{"formula": "amorphous InGaZnO4 of low density (5.24 g/cm³)", "case": "In atom (with a share of the trapped electrons; neighbours O at 2.14, 2.22 and 2.27 Å; nearest metal Zn at 2.80 Å; 3.99 Å from the defect) at interstitial H (charge -1; as a hydroxyl; nearest metals Ga at 2.3 Å, Zn at 2.6 Å, Ga at 2.7 Å, Ga at 3.0 Å and In at 3.6 Å)", "xc": "HSE06 on r2SCAN geometries", "remark": "such values missed their lab check, which had only other elements; a learned potential made the glass; metals trap two of the electrons, and in HSE06 such forms are almost never as stable as charge +1", "¹¹⁵In quadrupole coupling C_Q (eQV_zz/h) [MHz]": 421, "asymmetry parameter of the nuclear quadrupole interaction": 0.69}